Simulation summary

| compound | space group | case | theory | remark | highest zone-center phonon [cm-1] |
|---|---|---|---|---|---|
| C4Nb2SiTa | #156 | under 4.5 GPa pressure | DFT (PBEsol) | without LO-TO splitting | 732 |